intermetallic Ag3Cu (R-3m), (11-20) facet, 7.0 Å film | r2SCAN | specific surface energy: 1.1 J m-2
calcium copper manganese arsenide Ca3Cu2Mn2As4 (P-3m1), Zn on the As site (Zn_As) (3-fold site), 1 in 12 | PBEsol (remark: doubtful) | total spin moment ms of the cell: 0.320 μB